- rutile titanium dioxide, (1 1 0) surface plane, 12.9-Å-thick slab: rigid-ion Morse (force field) γ_surf 1.7 J/m² [experiment: TiO2 (rutile, P42/mnm): mean surface energy = 2.2 J/m² (anhydrous surface)]
- alpha-gallium(III) oxide (R-3c, no. 167), (0001) surface plane, 6.7-Å-thick slab: PET-MAD-S 1.6+D3(BJ) (machine-learned potential) γ_surf 1.4 J/m²
- NaBi3 (P63/mmc), (0001) surface, 5.6 Å film: AM05 γ_surf 0.3 J/m²
- TeO2 (P43212), (001) surface, 9.3 Å film: PBEsol γ_surf 0.6 J/m²
- cubic PdAu (Pm-3m, no. 221), (1 1 0) surface plane, 9.1-Å-thick slab: PBE γ_surf 1.1 J/m²
- hexagonal indium bismuthide (InBi) (P63/mmc, no. 194), (11-20) surface plane, 6.5-Å-thick slab: PET-OMAD-S (machine-learned potential) γ_surf 0.4 J/m²
- orthorhombic ScTaRu2Si2 (Pmn21, no. 31), (1 0 0) surface plane, 6.0-Å-thick slab: r2SCAN+rVV10 (remark: doubtful: it includes the strain energy of another functional's geometry) γ_surf 2.8 J/m²
- orthorhombic Cd2ZnTe3 (Cmc21, no. 36), (1 1 0) surface plane, 4.4-Å-thick slab: MACE-MPA-0 (machine-learned potential) γ_surf 0.1 J/m²
- monoclinic Al6AsP2Sb3 (Cm, no. 8), (0 1 0) surface plane, 12.4-Å-thick slab: PET-OMAD-S (machine-learned potential) γ_surf 0.6 J/m²